Simulation summary

We ran r2SCAN on fluoborite (Mg$_{3}$BO$_{3}$F$_{3}$) and found that its ΔH$_{f}$ is -3.34 eV/atom.
When Sc3GaO [Pm-3m] is calculated with r2SCAN+rVV10, the ΔH$_{f}$ is -1.68 eV/atom.
We ran r2SCAN on Ni$_{2}$MgNd$_{2}$ [P4/mbm] and found that its ΔH$_{f}$ is -0.25 eV/atom.
We ran r2SCAN on VLuO$_{3}$ perovskite and found that its ΔH$_{f}$ is -3.27 eV/atom.
We ran HSE06 on Nb$_{2}$LiO$_{5}$ [Cmcm] and found that its ΔH$_{f}$ is -2.62 eV/atom.
We ran optB86b-vdW on RbLiO [Pnma] and found that its ΔH$_{f}$ is -1.53 eV/atom.
When GeSi$_{3}$ [P-4m2] is calculated with r2SCAN, the ΔH$_{f}$ is 0.01 eV/atom.
When AgAsO4 [C2/c] is calculated with r2SCAN+rVV10, the ΔH$_{f}$ is -0.78 eV/atom.